| Formula | Symmetry | Functional | Result |
|---|---|---|---|
| Pr2USe5 | Pnma | r2SCAN+rVV10 | average Bader volume of Pr 20.2 Å3; average Bader volume of U 20.0 Å3; average Bader volume of Se 29.4 Å3 |
| C9H9N3O6 | P-1, triclinic | r2SCAN+rVV10 | average Bader volume of C 7.9 Å3; average Bader volume of H 5.8 Å3; average Bader volume of O 15.5 Å3; average Bader volume of N 11.5 Å3 |
| InAg2Ca4 | P6_3/mmc, hexagonal | DFT-r2SCAN | average Bader volume of Ca 16.5 Å3; average Bader volume of Ag 38.4 Å3; average Bader volume of In 55.8 Å3 |
| In2PdBa | Cmcm, orthorhombic | DFT-r2SCAN | average Bader volume of Ba 28.6 Å3; average Bader volume of Pd 24.5 Å3; average Bader volume of In 28.1 Å3 |